crystal	symmetry	case	method	remark	result
intermetallic ScMg14Zn	P4/mmm	-	DFT-r2SCAN	-	interband contribution to ε_2 at 3 eV 5.1; interband contribution to ε_2 at 5 eV 0.96
CuMgPtO4	Imma	-	r²SCAN+U	-	maximum integrated spin magnetization within an atomic sphere 0.66 Bohr magnetons
intermetallic RuPt2	I4/mmm	Ru-99 Mossbauer data	DFT-r2SCAN	-	Ru isomer shift relative to Ru metal -0.26 mm/s; Ru quadrupole coupling constant -0.06 mm/s; EFG tensor eigenvalue V_zz for Ru -0.78 ×10²¹ V/m²; EFG asymmetry (Ru) 0.00
RbHg2VBr8	P-1	-	DFT-HSE06	-	calculated smallest direct band-gap energy E_g,dir 2.51 eV; calculated electronic band gap E_g with SOC included 2.49 eV
barium rhodium arsenide Ba6Rh2As	C2/m	-	r²SCAN+rVV10	metallic, and in good metals electrons carry most of the heat	B/G 3.09; longitudinal wave velocity 2.60 km/s; transverse sound velocity 1.24 km/s; mean sound velocity v_m 1.39 km/s; Debye temperature 124 K; lower limit of lattice thermal conductivity 0.25 W/(m K)
Gd2SiO4Te	Pbcm	-	DFT-r2SCAN	-	O 2p orbital occupancy per atom 5.0; mean energy of the filled oxygen 2p states measured from the valence band edge -5.27 eV; Te 5s orbital occupancy per atom 1.7; mean energy of the filled tellurium 5s states measured from the valence band edge -10.65 eV; Te 5p orbital occupancy per atom 4.6; mean energy of the filled tellurium 5p states measured from the valence band edge -1.86 eV
UPtGa	P-62m	-	DFT-r2SCAN	-	average U Bader charge 1.54 e; average Pt Bader charge -1.65 e; average Ga Bader charge 0.11 e
RbCrF6	R-3	-	DFT-HSE06	-	calculated VBM–CBM gap 2.83 eV
Mg2CrWO6	P21/c	-	r²SCAN+U	-	ΔE_hull 104 meV per atom; mass density 6.26 g cm⁻³
Cs4P2S9	C2/c	-	r²SCAN+rVV10	-	d_NN(P–S) 2.00 Å; smallest sulfur–sulfur separation d_min 2.06 Å; d_NN(Cs–S) 3.50 Å
lead cerium sulfide PbCe4S8	C2/m	-	r²SCAN+rVV10	-	EFG tensor eigenvalue V_zz for Pb -13.5 ×10²¹ V/m²; EFG asymmetry (Pb) 0.11
MnY2Ge4O12	Cmme	-	r²SCAN+U shifted to the HSE06 gap	-	long-wavelength limit of the optical refractive index n_∞ 1.81; ion-clamped dielectric constant 3.26; refractive index at 589 nm 1.83; Δn (long-wavelength limit) 0.023; optical anisotropy Δn (589 nm) 0.024; Abbe coefficient 44